DFT results

Task: estimate the PBEsol result for the (001) surface of NiWO4 (space group P2/c) (7.4 Å film).
Answer: surface energy per unit area 1.41 J/m²

Task: estimate the PET-OMAD-S (machine-learned potential) result for Li4 P2 Sr1 (space group R3̄m).
Answer: volume per atom 17.3 Å3/atom

Q: What does r2SCAN give for an aluminum-for-germanium substitution (site 3 of 3) in a sheet of germanium monoarsenide (Al doping level: 16.7%)?
A: The cell length a is 3.738 Å, the vertical height h between the lowest and highest atoms is 5.005 Å, the mean distance between the dopant and its 4 nearest neighbours is 2.514 Å and the per-atom area change ΔA/A_0 is -0.671 %.

Q: What does MACE-MPA-0+D3(BJ) (machine-learned potential) give for a zinc-for-gallium substitution in Ca1 Ga1 Ge1 H1 (space group P3m1) (site fraction 1/9)?
A: The substitution energy is 0.25 eV.

Q: What does PBE give for the (0 0 1) facet of cubic palladium diselenide (6.3-Å-thick slab)?
A: The nearest-neighbor distance averaged over all atoms is 2.489 Å, the film thickness t from the outermost nuclear positions is 4.837 Å and the shortest nearest-neighbor distance is 2.458 Å.

Task: estimate the SevenNet-l3i5+D3(BJ) (machine-learned potential) result for a chlorine-for-sulfur substitution (site 2 of 3) in Cd1 Li2 S4 Sn1 (space group Pmn2₁) (site fraction 1/16).
Answer: substitution energy -0.45 eV

Task: estimate the PBEsol result for the (1 1 0) facet of titanium(III) nitride (4.5-Å-thick slab).
Answer: surface energy per unit area 3.14 J/m²

Task: estimate the HSE06@PBE result for the (0 1 0) facet of Cd3 Se1 Te2 (space group Imm2) (20.6-Å-thick slab).
Answer: electron affinity 4.26 eV

Task: estimate the mBJ result for Al1 Lu1 O8 Ta2 (space group Immm).
Answer: conduction-band effective mass 1.22 m_0

Q: What does PBE give for Zn substituting for Tl in TlIn (space group R-3m) (1 in 16) (remark: doubtful)?
A: The substitution energy is 0.33 eV.

Task: estimate the r2SCAN result for the (10-10) surface of TiSi (space group P63/mmc) (8.9 Å film).
Answer: work function 4.35 eV

Task: estimate the RPBE result for a neutral Mo vacancy in a sheet of WMoSe4 (36-atom cell, from the pure elements) (remark: doubtful: it includes the strain energy of another functional's geometry).
Answer: E_f 5.56 eV

Task: estimate the r2SCAN result for a neutral O vacancy in Cu2O (space group Pn-3m) (24-atom cell, O-rich).
Answer: E_f 2.53 eV

Q: What does r2SCAN+D3(BJ) give for a nanosheet of 1T-stannic selenide (1 monolayer) (remark: doubtful: it includes the strain energy of another functional's geometry)?
A: The heat of formation is -0.38 eV per atom.

Q: What does PBE+D3 give for a neutral hydrogen interstitial in wurtzite gallium monoarsenide (supercell of 36 atoms, under arsenic-rich conditions) (remark: doubtful: it includes the strain energy of another functional's geometry)?
A: The E_f is 1.87 eV.

Task: estimate the LDA result for a nanosheet of Hf2 Se6 V1.
Answer: average DOS within approximately ±0.4 eV of the Fermi level 0.446 states/eV per atom, spin polarization around the Fermi energy 72.60 % and maximum local spin moment 1.211 μB